When Lu2Al [P6_3/mmc] (element: Al) is calculated with r2SCAN+rVV10, the electric field gradient V_zz at the Al site is 0.58 10²¹ V/m², the asymmetry parameter of the electric field gradient at the aluminum site is 0.00, the ²⁷Al QCC is 2.05 MHz and the ²⁷Al NQR frequency (±3/2 ↔ ±5/2) is 0.61 MHz. When CaAu2Al [P6_3/mmc] is calculated with r2SCAN+rVV10, the electric field gradient V_zz at the Al site is 3.41 10²¹ V/m², the asymmetry parameter of the electric field gradient at the aluminum site is 0.00 and the ²⁷Al NQR frequency (±3/2 ↔ ±5/2) is 3.62 MHz.